r2SCAN meta-GGA predicts that the (11-20) surface of Ti4C3Bi (space group R-3m) (4.7 Å film) has a density of states within about 0.2 eV of the Fermi level of 0.507 states/eV per atom. MEAM (force field) gives WNi8 (space group I4/mmm) (remark: without LO-TO splitting) a top optical phonon of 299 cm⁻¹. BEEF-vdW gives Ga₄BAs₄Sb (space group No. 160) (remark: doubtful: it includes the strain energy of another functional's geometry) an energy of formation of -0.06 eV per atom. r2SCAN+SOC gives Pt substituting for Ir in MgMoIr2 (space group P4/mmm) (1 in 16) a density of states within about 0.4 eV of the Fermi level of 0.541 states/eV per atom. mBEEF gives the (110) MgNi₂Al surface (space group No. 123) (film 8.1 angstroms in thickness) a calculated band gap of 0.00 eV. r2SCAN+D3(BJ)-ATM+SOC gives the (100) CaPtAl surface (space group No. 62) (film 14.2 angstroms in thickness) a density of states within about 0.2 eV of the Fermi level of 0.544 states/eV per atom. rev-vdW-DF2 gives the (100) surface of Ba2SrIn (space group I-4) (14.1 Å film) a density of states within about 0.2 eV of the Fermi level of 1.360 states/eV per atom. HISS+SOC predicts that the (101̄0) LiSbF₆ surface (space group No. 148) (film 4.5 angstroms in thickness) (remark: doubtful: it includes the strain energy of another functional's geometry) has a surface energy of 1.65 J/m². r2SCAN meta-GGA predicts that a V_Sb[0] center in HfNi₆Sb (space group No. 123) (32-atom supercell) has a density of states within about 0.4 eV of the Fermi level of 0.783 states/eV per atom. DFT (PBEsol) gives AlSiCN (space group No. 156) a volume of 10.4 Å³ per atom. TASK gives Sn₃GeS₄Se₄ (space group No. 10) a calculated widest gap near the Fermi level of 1.234 eV and a calculated gap between filled and empty levels of 1.234 eV. r2SCAN+rVV10 predicts that a V_O[0] center (next to 1 Mg, 2 Si and 1 Zn) in MgZn₃Si₂O₈ (space group No. 44) (28-site supercell, all Δμ = 0 relative to the elemental phases) has a defect formation energy of 6.22 eV. HSE06 hybrid DFT gives a (112̄0)-oriented film of CaLa₂Ir (thickness ≈ 8 Å, indices referred to the ordered cell) a density of states within about 0.2 eV of the Fermi level of 0.850 states/eV per atom. Experimentally, GeTe2 (phase not stated) has an optical gap of 0.7 eV (film, crystallised by annealing at 200 C, 100 nm thick, Tauc plot). HSEsol+SOC gives the (110) surface of GeTe2 (space group I-42d) (16.4 Å film) a calculated band gap of 0.27 eV. SG4 predicts that a neutral He interstitial in Ca3Au9Sn2 (space group C2/m) (28-atom cell, from the pure elements) (remark: doubtful: it includes the strain energy of another functional's geometry) has a defect formation energy of 1.21 eV. r2SCAN+D3(BJ)-ATM+SOC predicts that a V_Nb[0] center in ZrNbSb (space group No. 62) (24-atom supercell) has a density of states within about 0.4 eV of the Fermi level of 0.470 states/eV per atom.